AlNbO4 in Pnc2, uniaxial strain ∥ [100]: +1.6% by SevenNet-0 (machine-learned potential) => softest optical mode frequency at q = 0 (negative if unstable) 118.4 cm^-1
TeSe2 in C2 by rVV10 (remark: doubtful: it relaxed to a cell whose proportions differ from the given one's by over 8%) => ΔH_f -0.02 eV atom⁻¹